DFT results

According to r2SCAN meta-GGA, a substitutional Ti impurity at the Nb site (TiNb) in Nb₂Pd in Fmmm, #69 (1 in 18) has a unit cell dimension a of 3.604 Å, a b-axis length of 4.280 Å, a lattice constant c of 13.02 Å, an average of the 12 shortest interatomic distances from the doping site of 2.896 Å and an atomic volume change ΔΩ/Ω_0 of -0.266 %.
According to DFT (PBEsol), a substitutional Hf impurity at the Zr site (HfZr) in Zr₂Fe₃Si in P6₃/mmc, #194 (8.33% Hf) has a unit cell dimension a of 4.920 Å, a lattice constant c of 7.920 Å, an average of the 16 shortest interatomic distances from the doping site of 2.895 Å and an atomic volume change ΔΩ/Ω_0 of -0.116 %.